Crystal & Space group & Case & Method & Remark & Result \\
\hline
amorphous oxide with a metal composition of In:Ga:Zn = 1:2:1 & - & O atom (bonded to 2 Ga and 1 Zn; to 3 Ga without the defect; 2.60 Å from the defect) at an O vacancy holding one H (charge -1; as H on metal; the missing O was bonded to 3 Ga; nearest metals Ga at 1.4 Å, Zn at 2.0 Å, Ga at 2.3 Å, Zn at 3.0 Å and Ga at 3.2 Å) & LAK on r2SCAN geometries & such values missed their lab check; a learned potential made the glass; metals trap two of the electrons, and in HSE06 such forms are almost never as stable as charge +1 & ¹⁷O quadrupole coupling constant (C_Q) 4.18 MHz \\
zinc-blende Si0.5Ge0.5 & F-43m, no. 216 & zinc interstitial migration, an ordered alloy, path: the lowest for long-range travel, charge 0 & GGA-PBEsol & not checked against measurements & migration barrier 0.98 eV; ΔV_m (> 0 if the migration barrier rises under compression) 2.0 Å3; rate of change of the diffusion barrier with equibiaxial tensile strain in the (001) plane -13 meV/%; minimum strain derivative of the migration barrier over orientations, uniaxial stress along [110] (tensile strain positive) -54 meV/%; maximum strain derivative of the migration barrier over orientations, uniaxial stress along [110] (tensile strain positive) 42 meV/% \\
Sc-doped m-HfO2 (P21/c), 18.8 cat% Sc, with 4.69% compensating O vacancies & - & zero stress, one Hf26Sc6O61 special quasirandom structure (SQS) & r²SCAN & not checked against measurements & shortest pseudocubic lattice parameter 5.136 Å; pseudocubic lattice parameter b_pc, with a_pc ≤ b_pc ≤ c_pc 5.159 Å; longest pseudocubic lattice constant 5.279 Å \\
a free-standing (010) film of 6 cation layers cut from polar orthorhombic (Pca21) ZrO2 & - & polar axis c, with 2 × (O replaced by 2 F) on each face per 27 Å² cell & HSE06 on r2SCAN+rVV10 geometries & this method missed its lab check; it may have no barrier to the lower form; only metastable; the k-mesh can miss a band edge & ionization energy from the bulk VBM at the surface with the higher vacuum level 10.66 eV; IP (bulk VBM, lower-vacuum-level side) 8.71 eV \\
Cl on O's site in amorphous In-Ga oxide (In:Ga = 1:1) & - & charge +1, as a chloride ion, with Cl bonded to In at 2.53 Å, In at 2.56 Å, In at 2.59 Å & r²SCAN & a learned potential made the glass & highest harmonic vibrational frequency of the defect atoms (host fixed) 290 cm^-1; QTAIM charge of that Cl atom -0.65 e \\
cubic cobalt aluminide (CoAl) & Pm-3m, no. 221 & freestanding nanowire (growth direction [100], diameter 0.78 nm), Al6Co6 per period, 12 atoms in total & RPBE on rescaled PBEsol geometries & not checked against measurements & excess energy with respect to bulk at 0 K 0.867 eV/atom; energy relative to bulk, normalised to the nominal surface area (T = 0 K) 2.33 J m⁻² \\
amorphous In-Ga-Zn oxide (In:Ga:Zn = 3:2:1) & - & metal atom (of those within 4 Å) whose 1s level changes most at interstitial H (charge +1) & LAK ΔSCF on r2SCAN geometries & not checked against measurements; a learned potential made the glass; some sites include a lasting rearrangement of the glass & dispersion (1 s.d.) of indium 3d core-level shifts among the 4 such sites occupied by indium 0.27 eV \\
CoSi & P213 & free-standing 1.1 nm thick (100) film, 20 atomic layers, both faces Co/Si-terminated and cut 0.87 Å above the next Co/Si layer & PBEsol on rescaled r2SCAN geometries & this method missed its lab check on elements' work functions & electron work function 4.61 eV \\
wurtzite Zn0.67Mg0.33O with Ti on 2.08% of the cation sites and compensating vacancies on 2.08% of the cation sites & - & stress-free, one quasi-random Zn30Mg16TiO48 cell & r²SCAN & not checked against measurements & κ_⊥ (static, perpendicular to c, fixed strain) 7.53; clamped static relative permittivity along the c axis 8.82 \\
t-KNbO3(001) (space group P4mm) between Rh-terminated RhAl(001) electrodes in short circuit & - & 17-cation-layer film, NbO2 termination, CsCl-structured RhAl strained to the film lattice, abrupt monodomain model, polarization pointing from the first layer to the last & r2SCAN+rVV10 & not checked against measurements; the electrode is strained by up to 5.6% & mean net Bader charge on the cations of cation layer 7 2.85 e; mean net Bader charge on the cations of cation layer 8 0.83 e; mean net Bader charge on the cations of cation layer 9 2.85 e; mean net Bader charge on the cations of cation layer 10 0.83 e; mean net Bader charge on the cations of cation layer 11 2.85 e; mean net Bader charge on the cations of cation layer 12 0.83 e \\
AlHCl2 adsorbed on the Cu (111) facet & - & - & RPBE//rev-vdW-DF2 & the same calculation in rev-vdW-DF2 missed its lab check & surface binding energy of the adsorbate, E_b (negative if bound) -0.62 eV; formation energy relative to Al(s), HCl(g) and H2(g) -2.25 eV \\
the reaction HBr* → Br* + H* on Si-terminated C54-TiSi2(111) precovered with 18.4 Si per nm² & - & 1.36 nm² cell & r2SCAN+rVV10//rev-vdW-DF2 & not checked against measurements; the surface itself rearranges; the layer rearranges into a lower form than its reference; an adsorbed state may be short-lived; the layer is metastable & reaction energy relative to isolated adsorbed species, without coadsorbate interactions -1.96 eV \\
vtms adsorbed on Al-terminated θ-CuAl2(001) & - & vtms: vinyltrimethylsilane, SiC5H12 & rev-vdW-DF2 & - & closest C(ads)–Al(surf) contact 2.01 Å; intra-adsorbate C–C bond length 1.55 Å; adsorbate C–Si bond length 1.89 Å \\
clean Ru(0001) & - & C atom (bonded to 3 H and C, and to Ru of the surface) of intact adsorbed acetylacetone (enol), coverage = 0.99/nm2 & PBEsol ΔSCF on r2SCAN+rVV10 geometries & not checked against measurements & core-level C 1s binding-energy shift (relative to C bonded to 3 H and C in gaseous Hacac, 1.50 Å from its heavy neighbour, after adding the adsorbate-free surface's work function) -0.74 eV \\
α-quartz SiO2 & P3221 & P on Si's site next to a vacancy of O, charge 0, spin 1/2, about C1 symmetry, nucleus: O with 1 P at 1.60 Å and 1 Si at 1.63 Å, 3.13 Å from the atom with the most spin & r2SCAN on HSE06 geometries & in a test radical the isotropic part was over 25% off the all-electron value & ¹⁷O hyperfine coupling (A_xx + A_yy + A_zz)/3 7.27 MHz; ¹⁷O anisotropic hfi parameter (A∥ − a)/2 -3.20 MHz \\
CH2CHC(O)CHCHCHC + O → CH2CHC(O)CHCCHC + OH reaction with all species adsorbed on Ni(111) & - & - & optB88-vdW//rev-vdW-DF2 & not checked against measurements; close to its periodic image, so may depend on the cell's size & reaction energy relative to isolated adsorbed species, without coadsorbate interactions 0.44 eV \\